Calculated properties

formula; space group; case; theory; remark; result
aluminum and tungsten co-doped HfO₂, antipolar orthorhombic phase (Pbca), at 6.25% and 3.12% of cation sites, respectively; -; fully relaxed Hf₂₉Al₂WO₆₄ supercell, one special quasi-random structure; LDA; not checked against measurements; E − E_Pca2_1 -6.3 meV per formula unit
amorphous In-Ga mixed oxide with a molar In-to-Ga ratio of 1:5; -; Ga atom (bonded to 4 O at 1.83 to 1.92 Å), defect-free, melt-quenched sample 6; r2SCAN; "such values missed their lab check; a learned potential made the glass"; "⁷¹Ga quadrupolar coupling constant C_Q 20.1 MHz; electric field gradient asymmetry parameter 0.27"
monoclinic Ga₂O₃; -; Ga-site Ag (Ag(Ga)), charge -1, spin 1/2, on the Ga site with 6 O at a mean 2.00 Å, about C1 symmetry, nucleus: Ag with 6 O at 2.08 to 2.41 Å, part of the defect and with the most spin; HSE06; "transition-metal guests' couplings missed their lab check; the orbital term is left out, and may be large"; "Fermi contact term a for ¹⁰⁷Ag 109 MHz; (A∥ − A_iso)/2 for ¹⁰⁷Ag 36.4 MHz"
clean (100) surface of TiN; -; C atom (bonded to N and 4 Ti of the surface) of reacted CF (split into C (on N and Ti) and F (on Ti)), at a coverage of 0.86/nm²; r2SCAN ΔSCF on r2SCAN+rVV10 geometries; "its lab check passed, but had no case like this; other products may be lower"; BE(C 1s) relative to the Fermi edge with single-line experimental calibration 283.26 eV
RuCp2 adsorbed on bare Pt(111); -; coverage 0.94 per nm², intact; vdW-DF2; "the same calculation in r2SCAN+rVV10 missed its lab check; partly dissociated, with a bond stretched by over 18%"; adsorption energy E_ads (negative = exothermic) -0.64 eV
hydroxylated cubic bixbyite In₂O₃(111) (3.4 bridging OH/nm²); -; "C atom (in C2F3O2; bonded to 2 O and C) of the adsorbed product of the step OH* + CF3COOH → O2CCF3* + H2O, at a coverage of 0.56/nm²"; r2SCAN ΔSCF on r2SCAN+rVV10 geometries; "its lab check passed, but had no case like this; the product may have lower forms; less sure, as electrons probably drifted into a level that the hole pulls down"; C 1s BE (vs. E_vac of the adsorbate-free surface, one-point calibration to experiment) 293.37 eV
cubic SrTiO₃; No. 221; Ag in an interstitial position (Agᵢ); DD-RSH-CAM; -; "shortest Ag–O bond length, q = +3 1.94 Å; shortest Ag–O bond length, q = +2 2.07 Å; shortest Ag–O bond length, q = +1 2.18 Å"
α-Al₂O₃; No. 167; La-O pair (La(Al)–Oᵢ), charge 0, atom: O with 1 O at 1.44 Å, 1 Al at 1.73 Å and 1 La at 2.37 Å, part of the defect; r2SCAN; -; "ground-state Bader charge of O -0.79 e; shift in the QTAIM atomic charge of O from its value in the defect-free crystal 0.88 e"
α-cristobalite SiO2(101) with 4.9 single silanols per nm²; -; "band of the Si-O stretch of OH bonded to Si (mixed with the bend of OH bonded to Si; motion of the slab's own bonds; the higher in wavenumber of 2 such; 2 modes per cell) at the reacting site before the step O-SiMe3* + AlMe2(OiPr) → O-AlMe(OiPr)* + SiMe4 (earlier: SiMe3(NMe2) binds at O-H and loses NMe2 as HNMe2), 1.6 nm² cell"; PBEsol; not checked against measurements; infrared intensity I⊥ (per cell, field perpendicular to the surface plane) 3.4 km/mol
an extra Nb atom in hydrogenated amorphous silicon nitride (SiN:H) with 20% H; -; charge +4, Fermi level at mid-gap, mean over cells' lowest sites; r2SCAN; "not checked against measurements; the glass is a bond-switching model; the guest binds to a flaw of the glass in some cells"; "E_sol vs. bulk Nb 6.53 eV; incorporation energy relative to an isolated Nb atom 0.11 eV"
clean m-HfO₂(1̄11); -; one impact of a neutral 25 eV He atom, normal impact, in-plane distance from the aim point 0.80 Å for O (depth 1.2 Å) and 1.59 Å for Hf (depth 1.2 Å), sample at 0 K, depths referenced to the topmost host atom, negative outward; r2SCAN molecular dynamics; "the total energy wasn't well conserved; one trajectory, not a mean"; "E_kin of the slab at 13.1 fs 3.21 eV; E_kin of the slab at 15.2 fs 2.65 eV; E_kin of the slab at 26 fs 4.00 eV; E_kin of the slab at 41.7 fs 4.58 eV; E_kin of the slab at 85.3 fs 7.90 eV; E_kin of the slab at 179.6 fs 9.20 eV"
diamond-cubic Ge; Fd-3m; As on Ge's site next to a vacancy of Ge, at the measured lattice, charge -2, spin 1/2, about Cs symmetry, nucleus: Ge with 4 Ge at 2.46 to 2.53 Å, 2.53 Å from the atom with the most spin, mean of 2 alike; DD-PBE0 on HSE06 geometries; "probably depends on the cell's size; sensitive to the k-mesh"; site spin magnetisation (Voronoi-cell integration) 0.058 electrons
clean monoclinic ZrO₂(1̄11) surface; -; "O atom (in C3H7O; bonded to C, and to Zr of the surface) of reacted Ti(OiPr)4 (split into C9H21O3Ti (on O and Zr) and C3H7O (on Zr)), at a coverage of 0.56/nm²"; r2SCAN ΔSCF on r2SCAN+rVV10 geometries; "its lab check passed, but had no case like this; other products may be lower"; "O 1s BE (vs. E_vac of the adsorbate-free surface, one-point calibration to experiment) 535.23 eV; O 1s relative binding energy (substrate line set to zero) 0.08 eV; O 1s BE shift from the substrate line (initial-state part only) -0.58 eV; final-state relaxation term in BE(O 1s) − BE(substrate O 1s) 0.66 eV"
initially clean Cu(111) surface with O at a coverage of 1.5 × 10¹⁴ cm⁻²; -; recoil ejection of Cu from the surface, kick along the outward normal to Cu, 9 Cu-Cu and 1 Cu-O bonds to the surface, 1.09 Å below the highest atom, 0.66 nm² cell at 0 K, one trajectory at 6.243 eV recoil; r2SCAN molecular dynamics; -; "instantaneous Ek of Cu in the surface-normal direction at 114.45 fs 0.88 eV; instantaneous Ek of Cu in the surface-normal direction at 156.45 fs 0.29 eV"
transition state for gas-phase ligand exchange between MoO(CH₃)₂Cl₂ and Al(CH₃)₃ to give MoO(CH₃)₃Cl and Al(CH₃)₂Cl; -; singlet PES; ωB97X-V; -; "imag. freq. (abs. value) 77 cm⁻¹; overall charge on the first reactant's atoms by Hirshfeld (stockholder) partitioning 0.19 e"
anatase TiO₂; No. 141; Ti-site Mn (Mn(Ti)), charge -2, spin 5/2, about D2d symmetry, nucleus: Mn with 6 O at 2.05 to 2.19 Å, part of the defect and with the most spin; DD-PBE0 on HSE06 geometries; -; site spin magnetisation (Voronoi-cell integration) 4.470 electrons
3-atom Mn nanocluster on β-Si₃N₄(101̄0) whose surface holds 4.5 NH₂ and 4.5 NH per nm²; -; lowest-energy isomer identified, without surface reaction; rev-vdW-DF2; "the same calculation in r2SCAN+rVV10 missed its lab check; may include a change of the surface itself"; "energy gain per atom on clustering of isolated adatoms (positive if clustering is favorable) 0.72 eV; E_(N−1) + E1 − EN (adsorbed clusters and isolated adatom) 1.33 eV; energy released per atom on forming the adsorbed cluster from free gas-phase atoms (positive if exothermic) 1.34 eV"
an extra Ni atom in amorphous AlN; -; mean over cells' lowest sites; PBEsol on r2SCAN geometries; "not checked against measurements; a learned potential made the glass; charge or spin leaves the guest in some cells"; (−/0) CTL above the VBM 2.26 eV
amorphous In-Ga-Zn oxide (In:Ga:Zn = 4:1:1); -; "Zn atom (bonded to 4 O; 3.83 Å from the defect) at an O vacancy (charge 0; the missing O was bonded to 4 In; nearest metals In at 1.6 Å, In at 1.9 Å, In at 2.0 Å, In at 2.7 Å and In at 3.6 Å)"; HSE06 on r2SCAN geometries; "such values missed their lab check; a learned potential made the glass"; ⁶⁷Zn quadrupolar coupling constant C_Q -16.1 MHz
SiO₂/GaN system (polar GaN orientations); -; "O atom (bonded to 1 Si at 1.59 Å and 1 Ga at 1.81 Å with an angle of 125°; 4.3 Å from the defect's centre; 1.0 Å into the amorphous SiO2 from the interface at the Ga face (0001) of GaN) at an N vacancy with added O (charge -1; 1.4 Å into the GaN from the interface at the Ga face (0001) of GaN) in a stack"; r2SCAN ΔSCF on HSE06 geometries; "atoms' shifts narrowly missed their lab check; one small model of the interface"; ΔBE (O 1s, same atom, with defect minus without) -1.38 eV
O interstitial near the Si(111) interface with SiO₂; -; interface 1, 0.7 Å into the Si, coordinated by 2 Si in charge state 0 and 2 Si in charge state -2, Fermi level at the valence-band maximum of Si, relative to the O₂ molecule; r2SCAN; "one site in one model; its rebonding leaves an atom further out short of a bond; not checked against measurements"; "defect formation energy E_f for q = -1 -0.43 eV; defect formation energy E_f for q = -2 0.69 eV"
hexagonal BN; -; Be-Be pair (Be(B)–Be(B)), at the measured lattice, charge 0, spin 1, about C1 symmetry, nucleus: Be with 3 N at 1.55 to 1.59 Å, part of the defect, 1.59 Å from the atom with the most spin; r2SCAN on HSE06 geometries; -; "isotropic hyperfine coupling constant for ⁹Be 2.91 MHz; axial component b of the beryllium-9 hyperfine tensor (A∥ = A_iso + 2b) -0.83 MHz; ⁹Be quadrupole coupling constant 2.28 MHz; site spin magnetisation (Voronoi-cell integration) 0.012 electrons"
TS1 of aqueous Si-N scission by HF₂⁻ (silicon nitride modeled as the cluster Si(NH₂)₂(OH)-NHSiH₃); -; "2 further explicit waters, etchant at 1 mol/L, associative path; at this point: Si-F forms"; ωB97M-V/SMD//B3LYP-D4; -; "Wiberg bond index (WBI) for the Si-N bond to the departing group 0.81; intrinsic atomic orbital (IAO) charge on the Si center 1.81 e; IAO atomic charge on the departing N atom -1.18 e; Wiberg bond index (WBI) for the incipient Si–F bond 0.17"
H-passivated Si(111) (one H per top Si) after 7.8 per nm² of H-to-F exchange; -; one impact of a neutral 50 eV Ar atom, θ = 0°, impact point 0.1 Å from the uppermost Si atom, impact parameter 0.10 Å to an F at +1.6 Å and 0.10 Å to an Si at 0 Å relative to the top, Ts = 0 K, depth positive below the highest host atom, negative above; r2SCAN molecular dynamics; one trajectory, not a mean; "ΔE_pot(t = 44.5 fs) 9.36 eV; ΔE_pot(t = 69.6 fs) 25.27 eV; ΔE_pot(t = 99.3 fs) 20.24 eV; ΔE_pot(t = 136.9 fs) 20.31 eV; ΔE_pot(t = 206.4 fs) 17.66 eV; ΔE_pot(t = 241 fs) 15.72 eV"